First-principles data

Calculations on Li7Rh (Fm-3m, no. 225) with r²SCAN yield a dω/dP of the highest-frequency Γ-point mode of 16.03 cm⁻¹ per GPa, a Gruneisen parameter of the highest-frequency Gamma-point phonon of 0.92, a γ_min for Γ-point modes with ω > 50 cm⁻¹ of 0.11, a bulk modulus under hydrostatic pressure of 28 GPa and a maximum phonon frequency ω_max at the Gamma point (no NAC) of 478 cm⁻¹.